H-covered Ge(111), neutral Pb atom on Ge's site, 1.25 nm² cell by r2SCAN+rVV10 => mean Pb–host bond length ⟨d⟩ at a site in the outermost atomic layer 2.63 Å, avg. Pb-host bond length (Pb in atomic layer 2) 2.64 Å, average Pb–host bond length for Pb in the third atomic layer 2.65 Å, average Pb bond length to host neighbours, 4th atomic layer 2.63 Å, mean length of the Pb atom's bonds to the host (in the eighth atomic layer) 2.62 Å